Computed values

crystal; system; theory; remark; most stable defect charge state with the Fermi energy at the amorphous In2O3 valence-band edge [e]; stable charge state at the CBM of amorphous In2O3 [e]
missing O atom near the interface of amorphous HfO2 with amorphous In2O3; at a depth of 3.7 Å in amorphous In2O3 from interface 1, 3-fold coordinated by In; HISS; "one site in one model; shallow levels aren't counted; a lower structure may be missing"; 2; 0.00